Calculated properties

low-density a-InGaZnO4 (ρ = 5.53 g/cm³), Zn atom (bonded to 4 O; 3.53 Å from the defect) at an O vacancy holding two H (charge 0; as two H on metals; the missing O was bonded to 2 In and 1 Zn; nearest metals In at 2.0 Å, Zn at 2.1 Å, In at 2.1 Å, Zn at 3.6 Å and Zn at 3.6 Å)
functional: DFT (r2SCAN)
remark: such values missed their lab check; a learned potential made the glass
C_Q (e²qQ/h) of ⁶⁷Zn: 35.8 MHz
quadrupolar asymmetry parameter η_Q: 0.46